Calculated properties

Calculations on the reaction Zr* + 4 F* + iPrOH(g) → Zr vacancy + ZrF3(OiPr)(g) + HF(g) at a top Zr atom (originally bonded to 6 F; already out on the surface, 6.4 Å from its lattice site) on fluorinated monoclinic ZrO2(-111) surface at a F coverage of 18.0 nm⁻² (rebuilt surface structure, A_cell = 1.33 nm²) with HSE06-D3(BJ)//r2SCAN+rVV10 (remark: r2SCAN+rVV10 missed its lab check on which materials etch; the surface has many rebuilt forms, and lower ones may exist; the surface is metastable, as it has a lower form) yield an overall reaction energy per atom removed of 2.74 eV. With ωB97M-V//r2SCAN+rVV10, we obtain for the etch reaction CuCl(s) + 2 N2H4(g) → CuCl(N2H4)2(g) of bulk CuCl in F-43m (remark: only r2SCAN+rVV10 has a lab check's verdict) an overall reaction energy per atom removed of 0.01 eV. Calculations on the reaction Hf* + 4 Cl* + PF3(g) → Hf vacancy + HfCl4(PF3)(g) at a top Hf atom (originally bonded to 4 O and 3 Cl) on HfO2(-111) (monoclinic, chlorinated surface, 9.2 Cl/nm²) (A = 1.31 nm² per surface cell) with ωB97M-V//r2SCAN+rVV10 (remark: not checked against measurements; includes the strain of a crowded layer; may include a rearrangement of the surface) yield an overall reaction energy per atom removed of 1.56 eV. Calculations on the etch reaction HfF4(s) + 3 NH3(g) → HfF(NH2)3(g) + 3 HF(g) of HfF4 (bulk) in C2/c with HSE06-D3(BJ)//r2SCAN+rVV10 (remark: only r2SCAN+rVV10 has a lab check's verdict) yield an overall reaction energy per atom removed of 5.83 eV. Calculations on the reaction In* + 3 F* + 3 iPrOH(g) → In vacancy + In(OiPr)3(g) + 3 HF(g) at a top In atom (originally bonded to 6 F) on InF3 (01-12) surface (A = 1.17 nm² per surface cell) with ωB97M-V//r2SCAN+rVV10 (remark: r2SCAN+rVV10 missed its lab check on which materials etch) yield an overall reaction energy per atom removed of 5.70 eV. Calculations on the reaction Ga* + 3 F* + HBr(g) → Ga vacancy + GaF2Br(g) + HF(g) at a top Ga atom (originally bonded to 5 F) on (01-12) GaF3 at the fivefold site (A = 2.01 nm² per surface cell) with rev-vdW-DF2//r2SCAN+rVV10 (remark: r2SCAN+rVV10 missed its lab check on which materials etch) yield an overall reaction energy per atom removed of 3.18 eV. Calculations on the reaction Pb* + 2 F* + 2 HCOOH(g) → Pb vacancy + Pb(HCOO)2(g) + 2 HF(g) at a top Pb atom (originally bonded to 7 F) on β-PbF2(111) (1.35 nm² cell) with r2SCAN+rVV10 (remark: this method missed its lab check on which materials etch; may include a rearrangement of the surface; the vacancy's form may be peculiar to r2SCAN+rVV10) yield an overall reaction energy per atom removed of 2.37 eV. Calculations on the reaction Al* + 3 F* + CH3SH(g) → Al vacancy + AlF2(SCH3)(g) + HF(g) at a top Al atom (originally bonded to 6 F) on sixfold-coordinated site on the α-AlF3 (01-12) surface (A = 1.92 nm² per surface cell) with RPBE//r2SCAN+rVV10 (remark: r2SCAN+rVV10 missed its lab check on which materials etch) yield an overall reaction energy per atom removed of 3.99 eV. Calculations on the reaction Hf* + 4 F* + 2 HNMe2(g) → Hf vacancy + HfF2(NMe2)2(g) + 2 HF(g) at a top Hf atom (originally bonded to 6 F) on glassy HfOF2 (A = 1.39 nm² per surface cell) with rev-vdW-DF2//r2SCAN+rVV10 (remark: r2SCAN+rVV10 missed its lab check on which materials etch; one site of one small amorphous model) yield an overall reaction energy per atom removed of 4.42 eV. Calculations on the etch reaction CoCl2(s) + N2H4(g) → CoCl2(N2H4)(g) of bulk CoCl2 in R-3m with RPBE//r2SCAN+rVV10 (remark: only r2SCAN+rVV10 has a lab check's verdict) yield an overall reaction energy per atom removed of -0.14 eV. Calculations on the etch reaction SrF2(s) + HI(g) → SrFI(g) + HF(g) of bulk SrF2 in Fm-3m with r2SCAN+rVV10 yield an overall reaction energy per atom removed of 4.16 eV. With rev-vdW-DF2//r2SCAN+rVV10, we obtain for the reaction Y* + 3 F* + 2 H2(g) → Y vacancy + YH2F(g) + 2 HF(g) at a top Y atom (originally bonded to 3 O and 3 F) on fluorinated (111) facet of bixbyite Y2O3 carrying 3.1 F per square nanometre (A = 1.94 nm² per surface cell) (remark: r2SCAN+rVV10 missed its lab check on which materials etch) an overall reaction energy per atom removed of 12.69 eV. Calculations on the reaction Cd* + 2 F* + 2 CH3OH(g) → Cd vacancy + Cd(OCH3)2(g) + 2 HF(g) at a top Cd atom (originally bonded to 7 F) on CdF2 (111) surface (A = 1.50 nm² per surface cell) with RPBE//r2SCAN+rVV10 (remark: r2SCAN+rVV10 missed its lab check on which materials etch) yield an overall reaction energy per atom removed of 3.30 eV. Calculations on the reaction Hf* + 4 F* + 3 Ga(NMe2)3(g) → Hf vacancy + HfF(NMe2)3(g) + 3 GaF(NMe2)2(g) at a top Hf atom (originally bonded to 6 F) on glassy HfF4 (A = 1.39 nm² per surface cell) with ωB97M-V//r2SCAN+rVV10 (remark: r2SCAN+rVV10 missed its lab check on which materials etch; one site of one small amorphous model) yield an overall reaction energy per atom removed of 4.39 eV. With r2SCAN+rVV10, we obtain for the reaction Sc* + 3 F* + 2 C2H6(g) → Sc vacancy + ScF(C2H5)2(g) + 2 HF(g) at a top Sc atom (originally bonded to 5 F) on (100) ScF3 at the fivefold site (A = 1.62 nm² per surface cell) (remark: this method missed its lab check on which materials etch; includes a rearrangement of the surface; the vacancy's form may be peculiar to r2SCAN+rVV10) an overall reaction energy per atom removed of 10.66 eV. Calculations on the reaction Si* + 4 iPrOH(g) → Si vacancy holding 4 H + Si(OiPr)4(g) at a top Si atom (originally bonded to 4 O) on amorphous SiO2 with 1.4 free OH groups per square nanometre (A = 1.45 nm² per surface cell) with rev-vdW-DF2//r2SCAN+rVV10 (remark: r2SCAN+rVV10 missed its lab check on which materials etch; a state may be metastable; another Si also takes a fifth neighbour, which the equation doesn't show; one patch of a glass that a learned potential made; the site is in a strained three-membered ring; the surface is metastable, as it has a lower form) yield an overall reaction energy per atom removed of -2.49 eV. Calculations on the reaction Ni* + 2 F* + HNMe2(g) → Ni vacancy + NiF(NMe2)(g) + HF(g) at a top Ni atom (originally bonded to 5 F) on NiF2(110) (1.20 nm² cell) with HSE06-D3(BJ)//r2SCAN+rVV10 (remark: r2SCAN+rVV10 missed its lab check on which materials etch) yield an overall reaction energy per atom removed of 5.40 eV. With RPBE//r2SCAN+rVV10, we obtain for the reaction Co* + 2 F* + Hhfac(g) → Co vacancy + CoF(hfac)(g) + HF(g) at a top Co atom (originally bonded to 5 F) on CoF2 (110) surface (A = 1.25 nm² per surface cell) (remark: r2SCAN+rVV10 missed its lab check on which materials etch; its electronic state is in doubt) an overall reaction energy per atom removed of 1.33 eV. With HSE06-D3(BJ)//r2SCAN+rVV10, we obtain for the reaction Y* + 3 F* + 3 HBr(g) → Y vacancy + YBr3(g) + 3 HF(g) at a top Y atom (originally bonded to 8 F) on YF3 (010) surface (A = 1.66 nm² per surface cell) (remark: r2SCAN+rVV10 missed its lab check on which materials etch) an overall reaction energy per atom removed of 5.73 eV. Calculations on the etch reaction MgF2(s) + 2 NMe3(g) → MgF2(NMe3)2(g) of bulk MgF2 in P42/mnm with ωB97M-V//r2SCAN+rVV10 (remark: only r2SCAN+rVV10 has a lab check's verdict) yield an overall reaction energy per atom removed of 1.69 eV. Calculations on the etch reaction ZrF4(s) + 2 N2H4(g) → ZrF4(N2H4)2(g) of ZrF4 (bulk) in C2/c with RPBE//r2SCAN+rVV10 (remark: only r2SCAN+rVV10 has a lab check's verdict) yield an overall reaction energy per atom removed of -0.85 eV. Calculations on the etch reaction GeO2(s) + 4 HCOOH(g) → Ge(HCOO)4(g) + 2 H2O(g) of GeO2 (bulk) in P42/mnm with RPBE//r2SCAN+rVV10 (remark: only r2SCAN+rVV10 has a lab check's verdict) yield an overall reaction energy per atom removed of 0.47 eV. With HSE06-D3(BJ)//r2SCAN+rVV10, we obtain for the etch reaction LaCl3(s) + 2 HI(g) → LaClI2(g) + 2 HCl(g) of bulk LaCl3 in P63/m (remark: only r2SCAN+rVV10 has a lab check's verdict) an overall reaction energy per atom removed of 3.62 eV. Calculations on the reaction Ca* + 2 HCl(g) + 2 NH3(g) → Ca vacancy holding 2 H + CaCl2(NH3)2(g) at a top Ca atom (originally bonded to 5 O) on bare CaO(100) (1.37 nm² cell) with rev-vdW-DF2//r2SCAN+rVV10 (remark: not checked against measurements) yield an overall reaction energy per atom removed of -1.73 eV.